Simulation summary

With DFT-PBEsol, we obtain for the (110) surface of Pt5Ge (C2/m) (13.4 Å film) a theoretical band gap of 0.00 eV.
With DFT (LDA), we obtain for tetragonal CaPb$_3$Cu$_4$As$_4$F$_4$ (I4mm) (remark: doubtful: it includes the strain energy of another functional's geometry) a formation energy of -1.12 eV/atom.